| Crystal | Space group | Functional | Result |
|---|---|---|---|
| PuCl4 | Cmmm | r2SCAN+rVV10 | absolute difference between majority- and minority-spin VBM energies 0.62 eV; conduction band edge splitting ΔE_c between spin channels 1.26 eV |
| CaLaPd2P2 | P-3m1 | r²SCAN | distance between the nearest palladium and phosphorus atoms 2.41 angstrom; distance between the nearest calcium and palladium atoms 3.10 angstrom; distance between the nearest lanthanum and phosphorus atoms 3.15 angstrom |